DFT results

compound  symmetry  method  result
CsAgBaCl4  P21/m  r2SCAN+rVV10 shifted to the HSE06 gap  direct absorption edge (α = 1 μm⁻¹) 5.10 eV; calculated E_onset − E_g 0.38 eV; direct absorption edge (α = 10 μm⁻¹) 6.20 eV; direct contribution to the absorption coefficient at 589 nm 0.00 per μm; ideal solar cell efficiency for a 0.5 μm thick absorber with direct absorption only 0.0 %
BaSr₂Ga₂Si₂ (barium strontium gallium silicide)  Immm, no. 71  r²SCAN  daylight transmittance of a 10 nm film 30 %; hyperbolic bandwidth 0.35 eV; average interband contribution to Im(ε) in the 800–2500 nm range 7.8